Calculations on the band of the symmetric Si-Cl stretch of Cl bonded to Si (mixed with the motion of the slab's own bonds; one mode per cell) at the reacting site after the step O-H* + SiCl4 → O-SiCl3* + HCl on hydroxyl-terminated α-Al2O3(0001) (15.3 μ-OH/nm²) (1.4 nm² supercell) with r2SCAN+rVV10 (remark: not checked against measurements; the product may have lower forms; less sure, as it couples to atoms that were held) yield an infrared band strength per cell for out-of-plane polarisation of 31 km/mol.

With HSE06 ΔSCF on r2SCAN+rVV10 geometries, we obtain for a C atom (in C2H6GaO; bonded to 3 H and O) of the adsorbed product of the step O-GaMe2* + N2O → O-GaMe(OMe)* + N2 (earlier: GaMe3 binds at O-H and loses Me as CH4) on hydroxylated (010) surface of β-Ga2O3 with OH densities of 5.8 nm⁻² (terminal) and 5.8 nm⁻² (bridging) (coverage = 0.73/nm2) (remark: not checked against measurements; the product may have lower forms) an EB(C 1s) − EB(C 1s, C bonded to 3 H and Ga in gas-phase GaMe3) of 1.80 eV.